DFT results

formula  case  theory  remark  peak cross-section of the O K-edge absorption (1st of 2 peaks) [Mb]  peak cross-section of the O K-edge absorption (2nd of 2 peaks) [Mb]
InGaZnO$_{4}$ in a low-density amorphous state at 5.24 g/cm³  O atom (neighbours Ga at 1.83 Å (which has 4 O), Zn at 1.91 Å (3 O), In at 2.14 Å (6 O)), defect-free, quenched sample 3, 1 eV broadening, energy scale calibrated to ZnO's measured peak  r2SCAN with a full core hole  not checked against measurements; a learned potential made the glass  1.12  0.77